DFT results

formula	case	method	remark	result
the gas-phase reaction SiCl → Si + Cl	-	CCSD(T)//PBE0-D3(BJ)	-	enthalpy of bond dissociation at 298 K 413.7 kJ/mol
the gas-phase reaction CaMe2 → CaMe + Me	-	ωB97M(2)//PBE0-D3(BJ)	not checked against measurements	enthalpy of bond dissociation at 298 K 202.3 kJ/mol
the gas-phase reaction CrO2(NH2)2 → CrO2(NH2) + NH2	-	r²SCAN-D4//PBE0-D3(BJ)	not checked against measurements	enthalpy of bond dissociation at 298 K 284.3 kJ/mol
gas-phase reaction VI3 → VI2 + I	-	CCSD(T)//PBE0-D3(BJ)	the program warned about an electronic state	enthalpy of bond dissociation at 298 K 206.5 kJ/mol
the gas-phase reaction MnBr(CO)5 → MnBr(CO)4 + CO	-	ωB97M(2)//PBE0-D3(BJ)	this method missed its lab check	enthalpy of bond dissociation at 298 K 138.5 kJ/mol
gas-phase reaction SiH2F2 → SiH2F + F	-	ωB97M(2)//PBE0-D3(BJ)	-	enthalpy of bond dissociation at 298 K 660.8 kJ/mol
gas-phase reaction GeH3(CF3) → GeH3 + CF3	-	PBE0-D3(BJ)	-	enthalpy of bond dissociation at 298 K 302.7 kJ/mol; entropy of reaction at 298 K and 1 bar 168 J/(mol K)
gas-phase reaction SH → S + H	-	PBE0-D3(BJ)	not checked against measurements	enthalpy of bond dissociation at 298 K 351.5 kJ/mol; entropy of reaction at 298 K and 1 bar 87 J/(mol K)
gas-phase reaction NiMe2(tmeda) → NiMe2 + tmeda	tmeda: tetramethylethylenediamine	ωB97M(2)//PBE0-D3(BJ)	not checked against measurements; far from the other functionals; a ground state's spin is unsure	enthalpy of bond dissociation at 298 K 286.8 kJ/mol
gas-phase reaction TaCl4(NEtMe) → TaCl4 + NEtMe	-	ωB97M(2)//PBE0-D3(BJ)	not checked against measurements	enthalpy of bond dissociation at 298 K 322.4 kJ/mol
gas-phase reaction GaFCl2 → GaFCl + Cl	-	r²SCAN-D4//PBE0-D3(BJ)	not checked against measurements	enthalpy of bond dissociation at 298 K 396.7 kJ/mol
gas-phase reaction W(NH2)6 → W(NH2)5 + NH2	-	CCSD(T)//PBE0-D3(BJ)	not checked against measurements	enthalpy of bond dissociation at 298 K 221.8 kJ/mol
gas-phase reaction TeH(OEt) → TeH + OEt	-	PBE0-D3(BJ)	not checked against measurements; spin-orbit coupling is treated only roughly	enthalpy of bond dissociation at 298 K 186.9 kJ/mol; entropy of reaction at 298 K and 1 bar 153 J/(mol K)
gas-phase reaction Ir(iPr-amd)3 → Ir(iPr-amd)2 + iPr-amd	iPr-amd: N,N'-diisopropylacetamidinato	ωB97M-V//PBE0-D3(BJ)	not checked against measurements	enthalpy of bond dissociation at 298 K 316.7 kJ/mol; Gibbs free energy of reaction at 298 K and 1 bar 239 kJ/mol; Gibbs free energy of reaction at 500 K and 1 bar 185 kJ/mol; Gibbs free energy of reaction at 700 K and 1 bar 132 kJ/mol
gas-phase reaction LaCp3(NH3) → LaCp3 + NH3	-	ωB97M(2)//PBE0-D3(BJ)	not checked against measurements	enthalpy of bond dissociation at 298 K 78.0 kJ/mol
the gas-phase reaction GeF2 → GeF + F	-	ωB97M(2)//PBE0-D3(BJ)	-	enthalpy of bond dissociation at 298 K 551.2 kJ/mol